Computed values

Compound  Space group  System  Method  Remark  Result
tetragonal Ba2TlNbO6  #87  -  revTPSS  -  theoretical smallest valence-to-conduction band gap at the same k-point 2.582 eV
TlCaF3  Pm-3m  -  DD-PBE0  -  theoretical smallest valence-to-conduction band gap at the same k-point 7.322 eV; median of the optical transition energies 11.48 eV
C17H15NO4  P1  at 3 GPa  DD-RSH-CAM  -  theoretical smallest valence-to-conduction band gap at the same k-point 4.681 eV
Cd5BeS5Se  Cm  -  GLLB-SC  -  theoretical smallest valence-to-conduction band gap at the same k-point 2.426 eV
monoclinic ordered HfS1.5Te0.5  #12  uniaxial [010] strain of +1%  HSE06+D3(BJ)  -  theoretical smallest valence-to-conduction band gap at the same k-point 0.769 eV
monoclinic ordered In0.75Ga0.25Te0.25S0.75  #6  +1% biaxial strain parallel to (001)  r²SCANh  -  theoretical smallest valence-to-conduction band gap at the same k-point 2.167 eV
tetragonal zinc hydride (ZnH2)  #136  -  GGA-PBEsol  -  theoretical smallest valence-to-conduction band gap at the same k-point 1.820 eV
trigonal SnGeSi10  #156  -  LDA  doubtful: the gap is so narrow that the bands may be crossed or inverted  theoretical smallest valence-to-conduction band gap at the same k-point 0.491 eV